First-principles data

ZnSe (#216), interstitial Cu atom at a coherent twin interface on the (111) plane, a rotation twin, charge +1; r2SCAN; copper Bader net charge at the most energetically favourable site within the fault 0.39 e; nearest-neighbour distance of Cu at the lowest-energy site in the fault 2.478 angstrom; Bader charge on Cu in the bulk-like region far from the fault 0.39 e; nearest-neighbor distance of Cu far from the fault 2.479 angstrom
quartz (SiO2) (#154), (C_O–P_Si) defect complex, charge 0, spin 1/2, about C1 symmetry, nucleus: O with 2 Si at 1.60 to 1.63 Å, 2.85 Å from the atom with the most spin; DD-PBE0 on HSE06 geometries; isotropic hyperfine interaction with the oxygen-17 nucleus -1.22 MHz; anisotropic part b of the ¹⁷O hyperfine interaction (A∥ = a_iso + 2b) -1.38 MHz; ¹⁷O NQCC -5.35 MHz; integrated spin magnetization in the atom's Voronoi volume 0.008 electrons
monoclinic IGZO (P2/m, #10), Tc incorporated on the Ga sublattice, no cation disorder, net spin moment per supercell 2 μB in charge state +2 and 3 μB in charge state +1; HSE06 (remark: such barriers missed their lab check, and real ones can be far lower); classical h⁺ capture barrier (CCD curve crossing, q_initial = +1) 0.12 eV
reaction H2O* + Cl* → HCl* + OH* on Si-terminated tetragonal MoSi2(112); r²SCAN+rVV10//rev-vdW-DF2 (remark: not checked against measurements); ΔrE for separately adsorbed species 0.40 eV
*Rh(CH3)(PF3)2 + *H → *Rh(PF3)2 + *CH4 on Rh(211); rev-vdW-DF2 (remark: this method puts whole depositions too far uphill); ΔrE for separately adsorbed species -0.44 eV
4H-SiC (P63mc), B on Si's site next to interstitial H, 4H polytype, charge -1, spin 1/2, on the hexagonal site of Si, about C3v symmetry, nucleus: Si with 4 C at 1.87 to 1.91 Å, 2.55 Å from the atom with the most spin, mean of 3 alike; HSE06 (remark: the isotropic part lacks core polarization); smallest-magnitude principal value of the ²⁹Si hyperfine tensor -24.4 MHz; middle principal silicon-29 HFC value by magnitude -25.1 MHz; largest-magnitude principal value of the ²⁹Si hyperfine tensor -30.5 MHz
TS1 for Si–O cleavage by HCl in the SiO2 cluster model Si(OH)F2-OSiH3 in aqueous solution, 3 further explicit waters, etchant at 1 mol/L, its parts already together, associative path; at this point: Si-Cl forms; B3LYP-D4/C-PCM; d(Si–O) for the bond to the leaving group 1.631 angstrom; imag. freq. (abs. value) 65 cm-1; bond-forming Si–Cl distance 2.591 angstrom; ∠(forming bond, bond to LG) 87 °
vanadium on Mo's site beside a vacancy of Se in free-standing monolayer 2H-MoSe2; r²SCAN+rVV10 (remark: not checked against measurements); association energy for neutral pair from neutral constituents (> 0 is attractive) 0.24 eV
interstitial H near the interface of pseudomorphic Si on Si0.75Ge0.25(001), 1.3 Å into the Si from interface 1, bonded to 2 Si at charge +1, bonded to 1 Si at charge -1; TASK (remark: one site in one model; the same calculation in HSE06 missed its lab check); +1/-1 trap level above the Si0.75Ge0.25 valence band edge 0.47 eV
Cu on Mo's site in free-standing monolayer 2H-MoS2; r²SCAN+rVV10 (remark: such values missed their lab check); charge-state transition level (+/0) referenced to the VBM 0.17 eV; charge-state transition level (+/0) under the CBM 1.60 eV; (+1/0) charge transition level relative to the vacuum level -5.99 eV; charge-state transition level (0/−) referenced to the VBM 1.10 eV; charge-state transition level (0/−) under the CBM 0.67 eV; (0/-1) charge transition level relative to the vacuum level -5.06 eV
HfO2(001) (monoclinic, aminated, 3.8 bridging NH2 + 3.8 bridging OH per nm²), O atom (in ClMoO2; bonded to Mo) of the adsorbed product of the step N-H* + MoO2Cl2 → N-MoO2Cl* + HCl, coverage 0.95 per nm²; r²SCAN ΔSCF on r²SCAN+rVV10 geometries (remark: its lab check passed, but had no case like this; the surface is metastable, as it has a lower form; the product may have lower forms); binding energy Eb of the oxygen 1s level with respect to the vacuum level of the surface without adsorbates (calibrated to one measured line) 535.17 eV; O 1s binding energy shift relative to the substrate peak 0.46 eV; O 1s CLS in the initial-state approximation, relative to the substrate peak 0.88 eV; final-state contribution to the O 1s core-level shift relative to the substrate peak -0.42 eV
TiO2 with an amorphous structure, one H2 molecule, at one cell's bottleneck, in a ring of 5 Ti and 5 O atoms, centred 1.11 Å from the nearest atom of the undisturbed glass, closest contact H to O 1.98 Å; r²SCAN+rVV10 (remark: a learned potential made the glass; for the intact gas, which may also react with the glass); jump length across the barrier 3.2 angstrom; maximum displacement of any glass atom between the initial and final states of the hop 0.5 angstrom; single-hop migration barrier from the shallower site (coarser settings) 0.61 eV; barrier height of that single hop above the lower of its two minima, at coarser numerical settings 0.62 eV
Pd3Pb2Te2 (Pmmn), r2SCAN structure, axes a < c < b; r²SCAN + Boltzmann transport with a constant mean free path (remark: not checked against measurements); orbital magnetoresistance with the field perpendicular to the current (three-axis average, field × mean free path = 100 T nm) 2.1 %; orbital magnetoresistance with the field perpendicular to the current (three-axis average, field × mean free path = 1000 T nm) 59 %; orbital Δρ/ρ (B ∥ I, three-axis average, Bℓ = 100 T nm) 1.0 %; orbital Δρ/ρ (B ∥ I, three-axis average, Bℓ = 1000 T nm) 16 %
gas-phase dissociation GaBr3(py)⁺ → GaBr2(py)⁺ + Br, py: pyridine; ωB97M-V//ωB97X-D3(BJ) (remark: not checked against measurements); E_diss at 0 K 0.71 eV
AlN (#186), ordered Y-for-Al substitution (1 per 2 Al sites), wurtzite structure, neutral AlYN2 cell of symmetry P3m1, Y fills whole (0001) planes, in shear on (10-10) along [-12-10], other stresses relaxed; PBEsol; Cauchy shear stress τ under 17.5% shear deformation 5.14 GPa; Cauchy shear stress τ under 21% shear deformation 4.65 GPa
hydroxylated monoclinic ZrO2(-111) surface (4.5 bridging OH/nm²), surface O atom (bonded to H and Zr, and to Hf of the adsorbate; 0.8 Å above the adsorbate-free surface's top heavy atom) beside reacted Hf(NEtMe)4 (turned into C12H33HfN4 (with H from the slab, on O and Zr)), coverage 0.75 per nm²; HSE06 ΔSCF on r²SCAN+rVV10 geometries (remark: its lab check passed, but had no case like this; other products may be lower); binding energy Eb of the oxygen 1s level with respect to the vacuum level of the surface without adsorbates (calibrated to one measured line) 536.11 eV; O 1s binding energy shift relative to the substrate peak 1.48 eV